Computed values

reaction Ru(CH2CHCHCH2)(PhEt)* → Ru(CH2CHCHCH2)* + PhEt* on Ru(0001), PhEt: ethylbenzene by harmonic transition-state theory on optB88-vdW//rev-vdW-DF2 (remark: the same calculation in rev-vdW-DF2 missed its lab check on barriers) => decadic logarithm of the forward rate coefficient in s⁻¹ at 200 °C 11.9, decadic logarithm of the forward rate coefficient in s⁻¹ at 300 °C 12.1, decadic logarithm of the forward rate coefficient in s⁻¹ at 400 °C 12.3, log10 k_b (s⁻¹ per site, unit coverages) at 300 °C 3.5, log10 of the probability of reaction per surface impingement from the gas at 300 °C 0.0